Computed values

PBEsol+D3 predicts that LaBiAl2O6 [P42/mcm] (+1.5% uniaxial strain along [100], other dimensions held) has a calculated electronic band gap of 2.76 eV.